Simulation summary

At the DFT (r2SCAN) level, CuBa2LiAs2 (#187) shows a hole effective mass in the heaviest direction of 15.79 m0, a density of states effective mass of holes mdh of 0.87 m0, an energy separation between the highest and second-highest valence bands at the VBM k-point of 0.00 eV, a smallest separation ΔE_min to the next band for near-edge hole states of 0.00 eV, an electron vs. hole anisotropy contrast of 1.7 and an average effective mass of the heavier carrier of 1.47 m0.